Calculated properties

Calculations on Cd2MgS3 (P3m1, trigonal) (biaxially strained by -3% in the (0001) plane) with DFT-r2SCAN yield an energy relative to the unstrained cell of 13.34 meV/atom and a mean in-plane stress, positive in tension of -2.969 GPa.

Calculations on ordered In0.5Ga0.25Al0.25P (I-4, tetragonal) with DFT-HSE06 yield a computed band gap of 2.31 eV. In the lab, In0.5Ga0.25Al0.25P (alloy, F-43m) shows a band gap of 2.25 eV (disordered alloy, at direct-indirect crossover composition).

With DFT-r2SCAN, we obtain for Ti4WGa3 (P4/mmm) a density of 7.758 g/cm³, a mean distance to the nearest neighbour of 2.722 Å, a lattice constant a of 3.285 Å, a lattice constant c of 11.60 Å and a mean distance from the Ga site to its 14 nearest neighbours of 2.916 Å.

With DFT-PBEsol, we obtain for NiCN2 (R-3m, rhombohedral) a highest zone-centre vibration of the computed cell of 1971 cm⁻¹ and a largest spin moment on one atom of 1.159 μB.

Calculations on AlAg2LiF6 (Fm-3m, cubic) with vdW-DF-C09 yield a volume of 11.1 Å³ per atom.

Calculations on Sn3HfS4Se4 (P3m1, trigonal) with DFT (LDA) (remark: doubtful) yield a hole mass (harmonic mean over directions) of 0.500 m_e.

Calculations on Mo6Ta (R-3m, rhombohedral) (biaxially strained by +2% in the (0001) plane) with EAM (force field) yield a volume of 16.3 Å³ per atom.

With DFT-HSE06, we obtain for CsKRb2Ag4Te4 (I4mm) a computed smallest direct gap of 1.636 eV.

Calculations on Ba2LiSbO (P4/mmm, tetragonal) with DFT-PBEsol yield a formation energy of -1.58 eV per atom.

Calculations on ordered Hg0.2Cd0.8Se0.2Te0.8 (R3m, rhombohedral) (biaxially strained by +0.75% in the (0001) plane) with DFT (LDA) yield a volume of 32.7 Å³ per atom.

Calculations on Ga2SbTe4 (I4/m) with DFT-HSE06 yield an elastic constant C33 of 57.48 GPa, an elastic constant C44 of 7.36 GPa, a Poisson's ratio (Hill average) of 0.205, a longitudinal speed of sound in a polycrystal of 2.274 km/s, a transverse speed of sound in a polycrystal of 1.385 km/s and an elastic Debye temperature of 142.8 K.

With DFT-HSE06, we obtain for FeNbHf (Imma, orthorhombic) an elastic Debye temperature of 340.7 K.

Calculations on Ni2Ru2Mo (I4mm, tetragonal) ([001], [110] shear strain component = +3%) with DFT-HSE06 yield a density of states within about 0.2 eV of the Fermi level of 0.802 states/eV per atom, an energy relative to the unstrained cell of 6.454 meV/atom and a shear stress of 5.454 GPa.

Calculations on ordered Sn0.25Ge0.75O (P1, triclinic) with DD-r2SCANH yield a computed smallest direct gap of 3.319 eV.

Calculations on Zn2PdBa (R-3m, rhombohedral) with DFT-HSE06 yield a volume of 24.8 Å³ per atom.

With DFT-PBEsol, we obtain for Cs2SN2 (R-3m, rhombohedral) (remark: doubtful) a mean electronic relative permittivity of 5.908 and a long-wavelength refractive index (mean over directions) of 2.431.

Calculations on GeCl4 (I-42m, tetragonal) with SevenNet-l3i5+D3(BJ) (machine-learned potential) yield a lowest optical phonon at the zone centre (negative if imaginary) of 54.10 cm⁻¹.

With BEEF-vdW, we obtain for FeMn2Pt2Ni4 (Immm) (remark: not the ground state) a magnetic moment of 1.22 μB per atom.

With DFT-PBEsol, we obtain for ordered Mg0.5Zn0.25Cd0.25S (I-4, tetragonal) an elastic constant C13 of 55.41 GPa, an elastic constant C33 of 79.31 GPa, an elastic constant C44 of 30.51 GPa, a Poisson's ratio (Hill average) of 0.351, a longitudinal speed of sound in a polycrystal of 5.229 km/s and a transverse speed of sound in a polycrystal of 2.502 km/s.

Calculations on WNb3Ta2C6 (P3m1, trigonal) with DFT-PBEsol yield a volume of 10.9 Å³ per atom.

Calculations on NbO (Pm-3m, cubic) (ε_[111] = -0.5%, uniaxial) with DFT-PBEsol yield a resistivity from phonons at 300 K (in the basal plane) of 14.59 μΩ cm, a resistivity from phonons at 300 K (along c) of 14.51 μΩ cm, an electron-phonon coupling constant λ of 0.465 and an electrons' mean free path at 300 K of 9.183 nm. Experimentally, unstrained NbO (NaCl type, Pm-3m) has a resistivity of 13 μΩ cm (300 K).

Calculations on NbLuS4 (P2/c, monoclinic) with vdW-DF2 yield a hole mass (harmonic mean over directions) of 0.451 m_e.

Calculations on GaTaTiC (P-3m1, trigonal) with DFT-PBEsol yield a density of states within about 0.2 eV of the Fermi level of 0.289 states/eV per atom, a shear modulus (Hill average) of 123.0 GPa, a Young's modulus (Hill average) of 300.2 GPa, an elastic constant C11 of 343.3 GPa, an elastic constant C12 of 96.89 GPa and an elastic constant C13 of 106.0 GPa.

With PET-OMAD-S (machine-learned potential), we obtain for Ag2ScNaCl6 (R3, rhombohedral) a shear modulus (Hill average) of 8.67 GPa, a Young's modulus (Hill average) of 23.93 GPa, an elastic constant C11 of 47.36 GPa, an elastic constant C12 of 29.43 GPa, an elastic constant C13 of 26.60 GPa and an elastic constant C33 of 42.15 GPa.